DFT results

orthorhombic SnClF [Pnma, No. 62] by r2SCAN -> density 4.10 g/cm³, energy above competing phases -9 meV/atom, cohesive energy 3.61 eV/atom
monoclinic Mo2WTe2O15 [Cc, No. 9] by r2SCAN -> density 5.91 g/cm³, energy above competing phases 17 meV/atom, cohesive energy 4.96 eV/atom
orthorhombic InNi2Sb [Pmma, No. 51] by r2SCAN -> density 8.62 g/cm³, cohesive energy 3.77 eV/atom, states at Fermi level 0.39 per eV per atom
orthorhombic ordered Ga0.5Al1.5O3 [Pna21, No. 33] by r2SCAN -> density 4.45 g/cm³, energy above competing phases 19 meV/atom, cohesive energy 6.05 eV/atom
Nb2O4IBr [Pm] by r2SCAN+rVV10 -> density 5.18 g/cm³, energy above competing phases 1 meV/atom, cohesive energy 5.79 eV/atom
rhombohedral BeCu4Hf [R3m, No. 160] by r2SCAN -> density 9.86 g/cm³, energy above competing phases -10 meV/atom, cohesive energy 4.47 eV/atom, states at Fermi level 0.07 per eV per atom
trigonal Si2O3I2 [P321, No. 150] by r2SCAN+rVV10 -> density 3.14 g/cm³, energy above competing phases 61 meV/atom, cohesive energy 5.06 eV/atom
tetragonal Ir5Mg2B2As [P4/mbm, No. 127] by r2SCAN -> density 14.05 g/cm³, energy above competing phases 22 meV/atom, cohesive energy 5.89 eV/atom, states at Fermi level 0.27 per eV per atom
orthorhombic WY2O6 [P212121, No. 19] by r2SCAN -> density 6.51 g/cm³, energy above competing phases 25 meV/atom, cohesive energy 6.99 eV/atom [measured: WY2O6 (P21/m): density 6630 kg/m³]
orthorhombic AgCNO [Cmcm, No. 63] by r2SCAN+rVV10 -> density 4.35 g/cm³, energy above competing phases 901 meV/atom, cohesive energy 4.26 eV/atom [measured: density 4.107 g/cm³ (orthorhombic, single crystal, X-ray density, X-ray diffraction)]
cubic Tl2CdY [Fm-3m, No. 225] by r2SCAN -> density 9.87 g/cm³, energy above competing phases 132 meV/atom, cohesive energy 2.52 eV/atom, states at Fermi level 0.42 per eV per atom
Li3TlF6 [P-3c1] by r2SCAN -> density 5.10 g/cm³, energy above competing phases 26 meV/atom, cohesive energy 3.91 eV/atom
monoclinic SnHg2Cl6 [C2/m, No. 12] by r2SCAN+rVV10 -> density 5.08 g/cm³, energy above competing phases 35 meV/atom, cohesive energy 2.38 eV/atom
tetragonal LaRuCH2 [P4/mmm, No. 123] by r2SCAN+rVV10 -> density 7.32 g/cm³, cohesive energy 5.04 eV/atom, states at Fermi level 0.308 per eV per atom
BaBeF4 [I41/a] by r2SCAN -> density 4.40 g/cm³, cohesive energy 5.46 eV/atom
orthorhombic Sn2Lu [Cmcm, No. 63] by r2SCAN -> density 9.14 g/cm³, energy above competing phases -24 meV/atom, cohesive energy 4.12 eV/atom, states at Fermi level 0.37 per eV per atom
orthorhombic Hf4CN3 [Cmmm, No. 65] by r2SCAN -> density 13.49 g/cm³, energy above competing phases 7 meV/atom, cohesive energy 7.66 eV/atom, states at Fermi level 0.26 per eV per atom
monoclinic Ga2Hg3Te5Br2 [C2, No. 5] by r2SCAN+rVV10 -> density 6.43 g/cm³, energy above competing phases 21 meV/atom, cohesive energy 2.38 eV/atom
triclinic KNO [P-1, No. 2] by r2SCAN -> density 2.42 g/cm³, energy above competing phases 18 meV/atom, cohesive energy 3.68 eV/atom
Cs2Mo3S3 [P-6m2] by r2SCAN+rVV10 -> density 5.38 g/cm³, energy above competing phases 74 meV/atom, cohesive energy 4.49 eV/atom, states at Fermi level 0.39 per eV per atom
CaLa3ON3 [Pmm2] by r2SCAN+rVV10 -> density 6.08 g/cm³, energy above competing phases 48 meV/atom, cohesive energy 5.98 eV/atom
GaSe [C2/m] by r2SCAN+D4 -> density 4.51 g/cm³ [measured: GaSe (hexagonal): density 5.03 g/cm³ (300 K)]
WAsSe [C2/m] by r2SCAN -> density 9.39 g/cm³, cohesive energy 4.61 eV/atom, states at Fermi level 0.105 per eV per atom
monoclinic ZrHfSeS5 [Pm, No. 6] by r2SCAN+rVV10 -> density 5.00 g/cm³, energy above competing phases 14 meV/atom, cohesive energy 5.23 eV/atom
tetragonal GeS2 [I-42d, No. 122] by r2SCAN -> density 3.12 g/cm³, energy above competing phases 7 meV/atom, cohesive energy 3.66 eV/atom [measured: GeS2 (orthorhombic, Fdd2): density 2.94 g/cm³ (287 K); GeS2 (phase not stated): cohesive energy 3.63 eV per atom (heats of formation)]
NaBiTe2 [I41/amd] by r2SCAN+rVV10 -> density 6.37 g/cm³, energy above competing phases 49 meV/atom, cohesive energy 2.77 eV/atom
rhombohedral BaTiB2O6 [R-3m, No. 166] by r2SCAN -> density 4.21 g/cm³, cohesive energy 6.66 eV/atom
tetragonal AcKPo2 [P4/mmm, No. 123] by r2SCAN+rVV10 -> density 7.41 g/cm³, cohesive energy 3.78 eV/atom, states at Fermi level 0.031 per eV per atom
hexagonal Ti2BS [P63/mmc, No. 194] by r2SCAN -> density 4.33 g/cm³, energy above competing phases 62 meV/atom, cohesive energy 5.85 eV/atom, states at Fermi level 0.53 per eV per atom
NaSr3Mg4Rh2 [Pm] by r2SCAN -> density 3.31 g/cm³, energy above competing phases 28 meV/atom, cohesive energy 2.65 eV/atom, states at Fermi level 0.57 per eV per atom
ErMg2 [P63/mmc] by r2SCAN -> density 4.73 g/cm³, states at Fermi level 0.86 per eV per atom
monoclinic Sr3TeO6 [P21/c, No. 14] by r2SCAN -> density 5.59 g/cm³, energy above competing phases -184 meV/atom, cohesive energy 5.03 eV/atom